Simulation summary

Crystal	Symmetry	Case	Method	Remark	Result
Co3Ag2Al	C2/m, No. 12	(100) surface, 12.2 Å film	EAM (force field)	-	surface energy 1.48 J/m²
Ge8SSe3Te4	Pm, No. 6	neutral V(Te) (site 1 of 4), 32-atom cell	LDA	-	calculated widest gap near the Fermi level 0.300 eV; calculated gap between filled and empty levels 0.300 eV
BaTa2O6 (barium metatantalate)	C2/m, No. 12	-	MACE-MPA-0 (machine-learned potential)	without LO-TO splitting	highest zone-center phonon frequency 797 cm⁻¹
RuNi4	I4/m, No. 87	-	PET-OMat-S (machine-learned potential)	-	bulk modulus 199 GPa
Mg2PtSn	P6_3/mmc, No. 194	(11-20) surface, 11.5 Å film	r²SCAN+SOC	doubtful	density of states within about 0.2 eV of the Fermi level 0.224 states/eV per atom
Pb2HgO2Cl2	C2/m, No. 12	(010) surface, 5.8 Å film	sX-LDA	-	electron affinity 3.35 eV
NbNi3	R-3m, No. 166	-	HSE12	-	density of states within about 0.4 eV of the Fermi level 0.287 states/eV per atom
Zr3V2C5	R-3m, No. 166	-	r²SCAN+SOC	-	density of states within about 0.4 eV of the Fermi level 0.351 states/eV per atom
ScInN2	P3m1, No. 156	(11-20) surface, 3.6 Å film	HISS	-	calculated smallest direct gap 2.865 eV
Zr2TiC2	C2/m	(010) surface, 7.0 Å film	HSE06	-	work function 3.65 eV
Sr2Ni	P-1, No. 2	-	HSE06	-	density of states within about 0.4 eV of the Fermi level 0.681 states/eV per atom
Ti5VIr6	Immm	(001) surface, 18.2 Å film	PBEsol	-	surface energy 2.82 J/m²
NbReS4	P-1	Ta substituting for Nb, 1 in 6	r²SCAN+D3(BJ)	doubtful: the cells may differ in a second way, such as a distortion that only some of them made, so their differences needn't come from the stated change	substitution energy -0.13 eV
Sr4Mg5La	P4/mmm, No. 123	-	PET-OMat-S (machine-learned potential)	-	shear modulus (Hill average) 13.53 GPa; Young's modulus (Hill average) 33.37 GPa; elastic constant C11 30.83 GPa; elastic constant C12 17.45 GPa; elastic constant C13 15.34 GPa; elastic constant C33 29.75 GPa
Cd3S2Te	Imm2	(100) surface, 6.4 Å film	PBEsol+D3(BJ)	-	calculated smallest direct gap 1.670 eV
SrAuP	P-6m2, No. 187	(11-20) surface, 8.5 Å film	HSE06	-	electron affinity 2.94 eV